Calculated properties

1. SiH4 on an otherwise clean W(110) surface, coverage 0.88 per nm², reacted: split into SiH3 (on W) and H (on W), 1 Si-H bond opened: vdW-DF2 (remark: the same calculation in r2SCAN+rVV10 missed its lab check; other products may be lower) reactive adsorption energy from the gas (negative if exothermic) -1.74 eV